Computed values

crystal; symmetry; system; theory; calculated bandgap [eV]; expt.
CdS (cadmium sulphide); P4₂/mnm; -2.4% uniaxial strain along [110]; evGW@r²SCAN; 2.6; unstrained CdS (wurtzite, zincblende): band gap 2.42 eV (300 K, direct)
ordered Ba₀.₅Sr₀.₅AgGe₃; Amm2; -; HSE06 hybrid DFT; 0.0; -
AlSiP; R3m; -; TASK; 1.8; -
ordered Ba₀.₅Sr₀.₅ZrO₃; I4̄2m; -; HSE06 hybrid DFT; 5.1; -
Ti₂CuAl₅; P4/mmm; -; r2SCAN meta-GGA; 0.0; -
ordered BaMg₀.₅Cd₀.₅ZnSe₃; C2/m; -; MVS; 2.8; -
Cu₂CdSnSe₃Te; Cm; -1.5% biaxial strain in the (010) plane; BEEF-vdW; 0.0; -
ordered Cd₀.₅Zn₀.₅Se₀.₅Te₀.₅; I2₁2₁2₁; at 2 GPa; r2SCAN meta-GGA; 1.3; -
marcasite-type nickel diantimonide; -; -; DFT-LDA; 0.0; -
YHfZr₂; Cmmm; -; DFT (PBEsol); 0.0; -
Pd2Au2Al; I4/mmm; -; HSE06 hybrid DFT; 0.0; -
YN (yttrium mononitride); P6₃/mmc; -; GW (G₀W₀@PBEsol); 1.6; YN (Fm-3m): band gap 1.5 eV